DFT results

rev-vdW-DF2 predicts that hexagonal lead mercury selenide (PbHgSe2) (P-6m2, hexagonal) has a density ρ of 6.514 g/cm^3, a nearest-neighbor distance averaged over all atoms of 2.730 Å, a lattice parameter along the a axis of 4.326 Å, a lattice parameter c of 17.80 Å and a ⟨d⟩ from the Hg site to its 3 NNs of 2.598 Å.
DFT-PBE predicts that orthorhombic ordered W0.75Mo0.25O3 (Pmm2, orthorhombic) ([010] axis strained uniaxially by +2.4%) has a strain-induced change in total energy of 5.289 meV per atom and a uniaxial stress σ (positive in tension) of 5.047 GPa.